Calculated properties

Sn₃Si₇ [I4̄m2, no. 119] by HISS (remark: doubtful) => computed lowest direct band-gap energy E_dir 0.270 eV
post-perovskite calcium stannate, -1% [100] uniaxial strain by hybrid DFT (HSE06) => computed lowest direct band-gap energy E_dir 4.435 eV
NaSr₄B₃N₆ [Im3̄m, no. 229] by DD-RSH-CAM => computed lowest direct band-gap energy E_dir 4.854 eV
RbAgTe [P6₃/mmc, no. 194] by r2SCANh => computed lowest direct band-gap energy E_dir 1.339 eV
SiGe [P3m1, no. 156], 6 GPa by DFT (r2SCAN) => computed lowest direct band-gap energy E_dir 1.242 eV
In₆N₅P [P31m, no. 157] by hybrid DFT (HSE06) => computed lowest direct band-gap energy E_dir 0.595 eV, hole effective mass (harmonic mean over directions) 0.190 m_e
BaCu2O2 [I41/amd] by LC-ωPBE => computed lowest direct band-gap energy E_dir 7.540 eV
phosphorus pentafluoride (PF₅) [P6₃/mmc, no. 194], 1 GPa by HSE06+D3 => computed lowest direct band-gap energy E_dir 10.11 eV
MgHg₄STe₄ [I4̄m2, no. 119], biaxially strained by +0.75% in the (001) plane by DFT (r2SCAN) (remark: doubtful: the gap is so narrow that the bands may be crossed or inverted) => computed lowest direct band-gap energy E_dir 0.139 eV
RbMg₄Sb₃ [P4/mmm, no. 123], 8 GPa by MS2 => computed lowest direct band-gap energy E_dir 0.412 eV
Hf3PtSe8 [P-3m1], -1.6% biaxial strain in the (0001) plane by rVV10 => computed lowest direct band-gap energy E_dir 1.028 eV
Al3PAs2 [Pmm2], on the lattice of Ga3PAs2 by hybrid DFT (HSE06) => computed lowest direct band-gap energy E_dir 2.037 eV
Cu₂CdSnSe₃S [Cm, no. 8] by HSE03 => computed lowest direct band-gap energy E_dir 0.630 eV
Al4PAs3 [Pmm2] by rSCAN => computed lowest direct band-gap energy E_dir 1.754 eV
GaAlN₂ [R3̄m, no. 166], 6 GPa by TPSSh => computed lowest direct band-gap energy E_dir 4.098 eV
MgCd₂Be₂Te₅ [I4̄m2, no. 119] by r2SCAN0 => computed lowest direct band-gap energy E_dir 3.403 eV
Sn₂PtS₃Se₃ [Cm, no. 8], biaxially strained by +2% in the (001) plane, cell otherwise fixed by hybrid DFT (HSE06) => computed lowest direct band-gap energy E_dir 1.808 eV
Al4NP3 [Amm2], +1.5% biaxial strain in the (001) plane by PBE0 (remark: doubtful) => computed lowest direct band-gap energy E_dir 0.891 eV
Mg₂Hg₅S₇ [R3m, no. 160], under +4.5% shear between [0001] and [11̄00] by TASK => computed lowest direct band-gap energy E_dir 0.985 eV
Sb₄O₂S₂TeSe [Cm, no. 8], -2% [010] uniaxial strain by DD-RSH-CAM => computed lowest direct band-gap energy E_dir 1.161 eV
Pb₇S₂Se₂Te₃ [C2/m, no. 12] by optB88-vdW => computed lowest direct band-gap energy E_dir 0.510 eV
Al3P2Sb [P3m1] by r2SCAN0 => computed lowest direct band-gap energy E_dir 2.424 eV
GaY4N5 [Imm2] by DFT-PBEsol => computed lowest direct band-gap energy E_dir 1.938 eV
Mg2SiO4 [P-3m1] by DSH => computed lowest direct band-gap energy E_dir 8.816 eV [experiment: Mg2SiO4 (forsterite, Pnma): band gap = 8.4 eV (single crystal)]